Computed values

Crystal & Theory & Remark & Electronic contribution to the reaction energy [eV] & Gibbs free energy change at 200 °C for gaseous reactants and products each at 1 bar [eV] & Gibbs free energy change at 300 °C for gaseous reactants and products each at 1 bar [eV] & Gibbs free energy change at 400 °C for gaseous reactants and products each at 1 bar [eV] \\
\hline
reaction NiCp2(g) + 25 O3(g) → Ni(s) + 10 CO2(g) + 25 O2(g) + 5 H2O(g) & r²SCAN+rVV10//rev-vdW-DF2 & this method missed its lab check, putting depositions too far uphill & -98.04 & -107.09 & -109.09 & -111.03 \\